According to r2SCAN + T-matrix, Be on C's site in 3C-SiC (F-43m) (charge +4, Be relaxed off the site, like an interstitial beside a vacancy) (remark: not checked against measurements; the defect's scattering is probably a little low; a weak resonance can come from the cell's size) has a resonance frequency for phonon scattering of 6.1 THz.

According to HSE06 (partly with r2SCAN force constants) + T-matrix, interstitial Si in C (Fd-3m) (neutral, 2 unpaired electrons) (remark: not checked against measurements; leaves out scattering by the defect's spin or reorientation; from a small supercell, whose images affect the defect strongly) has a resonance frequency for phonon scattering of 8.2 THz.